Crystal  System  Theory  Remark  Length of the shortest adsorbate-to-surface O-Zr bond [Å]  Shortest H···F hydrogen-bond distance (adsorbate O-H donor) [Å]
hexafluoroacetylacetone (enol) adsorbed on fluorinated monoclinic ZrO2(-111), with 18.0 F per nm²  coverage 0.75 per nm², intact  r2SCAN+rVV10  the surface is metastable, as it has a lower form; a bond of the surface opens  2.21  1.46